Mo4S3Se2Te3 [Pm], (001)-plane biaxial strain: +2%; PBE+D3(BJ); distance from S to its farthest first-shell neighbor: 2.438 Å; strain component in the direction normal to (001): -0.940 %
AgGaOS [Pmm2], (010)-plane biaxial strain: -2.4%; GGA-PBEsol; distance from S to its farthest first-shell neighbor: 2.483 Å; strain component in the direction normal to (010): 2.402 %
Mo3ReS8 [Pmm2], (010)-plane biaxial strain: -1%; PBE+D3(BJ); distance from S to its farthest first-shell neighbor: 2.433 Å; strain component in the direction normal to (010): 0.455 %
VW2NbS8 [Pmm2]; PBE+D3(BJ); distance from S to its farthest first-shell neighbor: 2.438 Å
Cs4Ge3S3 [Fmm2], at 0.5 GPa; r²SCAN; distance from S to its farthest first-shell neighbor: 2.507 Å; volume change: -2.900 %
MoNbS8W2 [Pmm2]; r²SCAN+D3(BJ); distance from S to its farthest first-shell neighbor: 2.449 Å
HfO4S4W3 [Cmmm], (001)-plane biaxial strain: -1.5%; GGA-PBE; distance from S to its farthest first-shell neighbor: 2.464 Å; strain component in the direction normal to (001): 1.341 %
HfS6Sn2 [C2/m], under 3 GPa; PBE+D3(BJ); distance from S to its farthest first-shell neighbor: 2.590 Å; volume change: -7.180 %
W3MoS4Se4 [Cm], -1.6% biaxial strain in the (100) plane; PBE+D3(BJ); distance from S to its farthest first-shell neighbor: 2.397 Å; strain component in the direction normal to (100): 0.599 %
FeNiS4 [P2/m], +1% strain applied along the [100] axis; LDA; distance from S to its farthest first-shell neighbor: 2.301 Å; mean transverse normal strain: -0.267 %
Mo3S8W [Imm2]; r²SCAN+D3(BJ); distance from S to its farthest first-shell neighbor: 2.408 Å
CdMg2S3SeZn [Cm], (001)-plane biaxial strain: -2.4%; r²SCAN; distance from S to its farthest first-shell neighbor: 2.533 Å; strain component in the direction normal to (001): 3.238 %
AgAs3Cu4S4 [Pm], under 2 GPa; GGA-PBE; distance from S to its farthest first-shell neighbor: 2.426 Å; volume change: -3.327 %
HfS4Sn [Cmmm], (001)-plane biaxial strain: -1.6%; r²SCAN; distance from S to its farthest first-shell neighbor: 2.606 Å; strain component in the direction normal to (001): 1.331 %
ZrPtS4 [P2/m], -1.2% uniaxial strain along [010]; PBE+D3(BJ); distance from S to its farthest first-shell neighbor: 2.549 Å; mean transverse normal strain: 0.371 %
S3Sr2Zn [Pnma], (001)-plane biaxial strain: +1.2%; GGA-PBE; distance from S to its farthest first-shell neighbor: 2.440 Å; strain component in the direction normal to (001): -0.905 %